DFT results

trigonal TiMoTaC$_{3}$ (#156), -3% uniaxial strain along [0001], other dimensions held by HSE06 → calculated band gap 0.00 eV
R-Nb2O5 (C2/m), -0.75% biaxial strain in the (100) plane by DD-r2SCANH → calculated band gap 4.56 eV [measured: unstrained Nb2O5 (phase not stated): band gap = 3.49 eV]
BaSrHfS4 (Cmmm) by HISS → calculated band gap 1.91 eV
rhombohedral B$_{2}$AsBi (#160), +2% uniaxial strain along [11-20] by HSE06 → calculated band gap 0.61 eV